First-principles data

amorphous HfO2 surface with an OH density of 6.7 nm⁻², reaction SiMe2(C2H4CF3)(NMe2) → SiMe2(C2H4CF3)* + NMe2* (SiMe2(C2H4CF3)(NMe2) = (dimethylamino)dimethyl(3,3,3-trifluoropropyl)silane), 1.19 nm² cell by ωB97M-V//r2SCAN+rVV10 (remark: r2SCAN+rVV10 missed its lab check on barriers; one patch of a glass that a learned potential made; other bonds change too; the saddle covers only part of the step) -> ΔE‡ (from the adsorbed state) 0.90 eV, E_TS − E(separated reactants) -0.61 eV